α-cristobalite SiO2(101) surface with 4.9 single silanol groups per nm², surface O atom (bonded to Si, and to Hf of the adsorbate; 0.4 Å below the adsorbate-free surface's top heavy atom) beside the adsorbed product of the step O-Hf(NEt2)3* + H → O-Hf(NEt2)2(NEtCHMe)* + H2 (earlier: Hf(NEt2)4 binds at O-H and loses NEt2 as HNEt2), adsorption density 0.61 nm⁻² / r²SCAN on r²SCAN+rVV10 geometries (remark: the product may have lower forms) / ground-state Bader charge of O: -1.49 e / atoms-in-molecules (AIM) charge on O with the core vacancy present and its charge counted: -0.85 e
ZrHfO4 in Pc, point defect La_{Zr}, -1 charge state, polar o-phase, Hf and Zr ordered on alternate (001) planes / DFT (r2SCAN) / O Bader charge (one atom, 2.2 Å from the defect center): -1.31 e / O Bader charge (one atom, 2.3 Å from the defect center): -1.33 e / average Bader charge of 4 O atoms 2.4 Å from the defect center: -1.32 e / O Bader charge (one atom, 2.5 Å from the defect center): -1.33 e / O Bader charge (one atom, 3.0 Å from the defect center): -1.34 e / O Bader charge (one atom, 3.5 Å from the defect center): -1.33 e
hexagonal La2O3(0001) hydroxylated to 10.0 OH groups/nm², surface O atom (bonded to 3 La, and to Si of the adsorbate; 0.1 Å below the adsorbate-free surface's top heavy atom) beside the adsorbed product of the step O-H* + SiMe3(NMe2) → O-SiMe3* + HNMe2, adsorption density 0.83 nm⁻² / r²SCAN on r²SCAN+rVV10 geometries (remark: one of several forms of this termination; the surface is metastable, as it has a lower form; the product may have lower forms) / ground-state Bader charge of O: -1.56 e
gaseous bis(acetylacetonato)zinc (Zn(acac)2), O atom (bonded to C and Zn; one of 4 alike), single molecule in vacuum / r²SCAN on r²SCAN+rVV10 geometries / ground-state Bader charge of O: -1.21 e / atoms-in-molecules (AIM) charge on O with the core vacancy present and its charge counted: -0.71 e
wurtzite ZnO in P63mc, point defect Ti_{Zn}, charge +2, atom: O with 1 Ti at 1.84 Å and 3 Zn at 2.10 Å, 1.8 Å from the defect / DFT (r2SCAN) / ground-state Bader charge of O: -1.23 e / shift in the QTAIM atomic charge of O from its value in the defect-free crystal: 0.04 e
hydroxylated monoclinic HfO2(-111), with 2.3 terminal OH and 2.3 bridging OH per nm², O atom (in C9H21O3Ti; bonded to C and Ti, and to Hf of the surface; one of 2 alike) of the adsorbed product of the step O-H* + Ti(OiPr)4 → O-Ti(OiPr)3* + iPrOH, coverage 0.76 per nm² / r²SCAN on r²SCAN+rVV10 geometries (remark: the product may have lower forms) / ground-state Bader charge of O: -1.21 e / atoms-in-molecules (AIM) charge on O with the core vacancy present and its charge counted: -0.73 e / increase in the adsorbate's Bader electron population with the core hole (an overestimate of the charge transfer): 0.23 / highest minus lowest initial-state O 1s core-level shift (CLS) among like atoms: 0.12 eV
cuprite Cu2O, H_{i}–H_{i} complex, charge state 0 / DFT (r2SCAN) / O Bader charge (one atom, 1.5 Å from the defect center): -1.19 e / Cu Bader charge (one atom, 1.5 Å from the defect center): 0.34 e / Cu Bader charge (one atom, 1.7 Å from the defect center): 0.45 e / Cu Bader charge (one atom, 2.0 Å from the defect center): 0.59 e / average Bader charge of 2 Cu atoms 3.2 Å from the defect center: 0.54 e / Cu Bader charge (one atom, 3.3 Å from the defect center): 0.57 e
Ru(0001) with a quarter monolayer of atomic oxygen adsorbed at hcp hollows in a (2×2) arrangement, O atom (bonded to C, and to Ru of the surface) of intact adsorbed benzaldehyde, adsorption density 0.99 nm⁻² / r²SCAN on r²SCAN+rVV10 geometries (remark: a bond of the surface opens) / ground-state Bader charge of O: -1.09 e / atoms-in-molecules (AIM) charge on O with the core vacancy present and its charge counted: -0.70 e / increase in the adsorbate's Bader electron population with the core hole (an overestimate of the charge transfer): 0.74
amorphous InGaZnO4 bearing 6.9 OH groups per square nanometer, surface O atom (bonded to Zn and Ga, and to Ga of the adsorbate; 0.6 Å below the adsorbate-free surface's top heavy atom) beside the adsorbed product of the step O-GaEt2* + H2O → O-GaEt(OH)* + C2H6 (earlier: GaEt3 binds at O-H and loses Et as C2H6), adsorption density 0.86 nm⁻² / r²SCAN on r²SCAN+rVV10 geometries (remark: one small patch, and a learned potential made the glass; the surface is metastable, as it has a lower form; the product may have lower forms) / ground-state Bader charge of O: -1.29 e / atoms-in-molecules (AIM) charge on O with the core vacancy present and its charge counted: -0.78 e
4H-SiC(0001), with one OH on each top Si atom, surface O atom (bonded to H and Si, and to Al of the adsorbate; donating an H bond to O; 0.1 Å above the adsorbate-free surface's top heavy atom) beside intact adsorbed AlEt3, coverage 1.02 per nm² / r²SCAN on r²SCAN+rVV10 geometries (remark: an idealized termination) / ground-state Bader charge of O: -1.56 e / atoms-in-molecules (AIM) charge on O with the core vacancy present and its charge counted: -0.98 e
amorphous Al2O3 bearing 7.2 OH groups per square nanometer, surface O atom (bonded to 3 Al; 3.8 Å below the adsorbate-free surface's top heavy atom) beside reacted InMe3 (split into C2H6In (on O) and CH3 (on Al)), adsorption density 0.90 nm⁻² / r²SCAN on r²SCAN+rVV10 geometries (remark: one small patch, and a learned potential made the glass; the surface is metastable, as it has a lower form; other products may be lower) / ground-state Bader charge of O: -1.66 e / atoms-in-molecules (AIM) charge on O with the core vacancy present and its charge counted: -0.95 e
zircon-type HfSiO4, point defect v_{Si}, charge state -4 / DFT (r2SCAN) / O Bader charge (one atom, 4.3 Å from the defect center): -1.49 e
fluorinated monoclinic ZrO2(001), with 7.5 bridging F per nm², surface O atom (bonded to 2 Zr; 0.2 Å below the surface's top heavy atom; one of 4 alike) / r²SCAN on r²SCAN+rVV10 geometries / ground-state Bader charge of O: -1.17 e / atoms-in-molecules (AIM) charge on O with the core vacancy present and its charge counted: -0.72 e
Si(100)-2×1 surface saturated with H–Si–Si–OH dimers, all oriented the same way within a row, O atom (in C4H8O; bonded to C, and to Si of the surface) of reacted butanal (inserted into a surface Si-Si bond), adsorption density 0.85 nm⁻² / r²SCAN on r²SCAN+rVV10 geometries (remark: other products may be lower) / ground-state Bader charge of O: -1.40 e / atoms-in-molecules (AIM) charge on O with the core vacancy present and its charge counted: -0.82 e / increase in the adsorbate's Bader electron population with the core hole (an overestimate of the charge transfer): 0.30
bixbyite In2O3 in Ia-3, F on O's site next to Mg on In's site, charge 0, on the In site with 6 O at 2.18 Å / DFT (r2SCAN) / O Bader charge (one atom, 3.3 Å from the defect center): -1.28 e / O Bader charge (one atom, 3.4 Å from the defect center): -1.28 e / O Bader charge (one atom, 3.5 Å from the defect center): -1.28 e / O Bader charge (one atom, 3.6 Å from the defect center): -1.28 e / average Bader charge of 2 In atoms 4.1 Å from the defect center: 1.92 e
α-SnO in P4/nmm, In on Sn's site, charge -1 / DFT (r2SCAN) / average Bader charge of 4 O atoms 2.4 Å from the defect center: -1.31 e / average Bader charge of 8 Sn atoms 3.6 Å from the defect center: 1.30 e / average Bader charge of 3 Sn atoms 3.8 Å from the defect center: 1.31 e
bare, unpassivated (110) NiAl, O atom (bonded to C; one of 4 alike) of intact adsorbed Mo(CO)6, adsorption density 1.08 nm⁻² / r²SCAN on r²SCAN+rVV10 geometries (remark: at best metastable, as a reacted form is lower) / ground-state Bader charge of O: -1.13 e / atoms-in-molecules (AIM) charge on O with the core vacancy present and its charge counted: -0.73 e / increase in the adsorbate's Bader electron population with the core hole (an overestimate of the charge transfer): 0.92 / highest minus lowest initial-state O 1s core-level shift (CLS) among like atoms: 0.13 eV
bare β-Si3N4(0001), O atom (in C2H5O; bonded to C, and to Si of the surface) of reacted EtOH (split into C2H5O (on Si) and H (on N)), coverage 0.67 per nm² / r²SCAN on r²SCAN+rVV10 geometries (remark: the surface is metastable, as it has a lower form; other products may be lower) / ground-state Bader charge of O: -1.41 e / atoms-in-molecules (AIM) charge on O with the core vacancy present and its charge counted: -0.80 e / increase in the adsorbate's Bader electron population with the core hole (an overestimate of the charge transfer): 0.19
Si0.5Ge0.5(100), with OH on each dimer's Si and H on its Ge, on alternate sides of the row, O atom (in C2H4O2; bonded to H and C; accepting an H bond from O) of reacted acetic acid (inserted into a surface Ge-Si bond), coverage 0.82 per nm² / r²SCAN on r²SCAN+rVV10 geometries (remark: one random arrangement of the alloy; other products may be lower) / ground-state Bader charge of O: -1.21 e / atoms-in-molecules (AIM) charge on O with the core vacancy present and its charge counted: -0.73 e / increase in the adsorbate's Bader electron population with the core hole (an overestimate of the charge transfer): 0.29
monoclinic HfO2(010) between Mo(110) electrodes, O atom (bonded to 2 Hf at 2.02 to 2.07 Å and 1 Mo at 2.02 Å; 2.1 Å into the monoclinic HfO2(010) from the electrode's outer plane) in a stack / DFT (r2SCAN) (remark: one small model of the interface) / ground-state Bader charge of O: -1.28 e / number of screening electrons drawn onto the core-hole atom in states within roughly 1 eV of the Fermi energy: -0.04
Al(111) (clean surface), O atom (in ClMoO2; bonded to Mo, and to Al of the surface; one of 2 alike) of the adsorbed product of the step MoO2Cl2 → MoO2Cl* + Cl*, adsorption density 0.91 nm⁻² / r²SCAN on r²SCAN+rVV10 geometries (remark: not fully relaxed in its magnetic state; the product may have lower forms) / ground-state Bader charge of O: -1.23 e / atoms-in-molecules (AIM) charge on O with the core vacancy present and its charge counted: -0.81 e / increase in the adsorbate's Bader electron population with the core hole (an overestimate of the charge transfer): 0.82
Mo(110) (clean surface), O atom (bonded to 3 Mo of the surface) of the adsorbed product of the step OH* → O* + H* (earlier: OH is adsorbed alone), adsorption density 0.89 nm⁻² / r²SCAN on r²SCAN+rVV10 geometries (remark: the product may have lower forms) / ground-state Bader charge of O: -1.11 e / atoms-in-molecules (AIM) charge on O with the core vacancy present and its charge counted: -0.77 e / increase in the adsorbate's Bader electron population with the core hole (an overestimate of the charge transfer): 0.65
Rh in Fm-3m, O interstitial at the (111) coherent twin boundary / DFT (r2SCAN) / Q_Bader(O), lowest-energy fault site: -0.87 e / d_min(O–X) at the minimum-energy site in the fault, X = any neighbouring atom: 1.912 Å / Bader charge of O far from the fault: -0.87 e / distance between O and its closest neighboring atom, far from the fault: 1.912 Å / defect relaxation volume away from the fault, in the bulk-like region: 11.8 Å3
TiN(001)/m-ZrO2(010)/TiN(001) stack with 5.5 extra O atoms per nm², O atom (bonded to 5 Ti at 2.08 to 2.33 Å; 0.1 Å from the defect's centre; in the electrode's outer plane) at an N vacancy (in the electrode's outer plane) in a stack / DFT (r2SCAN) (remark: one small model of the interface; includes a wider rearrangement of the stack; atoms move off their sites) / ground-state Bader charge of O: -1.38 e
bare, unpassivated (110) RuAl, O atom (bonded to C, and to Ru of the surface; one of 3 alike) of intact adsorbed tricarbonyl(1,3-cyclohexadiene)ruthenium, adsorption density 1.00 nm⁻² / r²SCAN on r²SCAN+rVV10 geometries / ground-state Bader charge of O: -1.14 e / atoms-in-molecules (AIM) charge on O with the core vacancy present and its charge counted: -0.76 e / increase in the adsorbate's Bader electron population with the core hole (an overestimate of the charge transfer): 0.89 / highest minus lowest initial-state O 1s core-level shift (CLS) among like atoms: 0.07 eV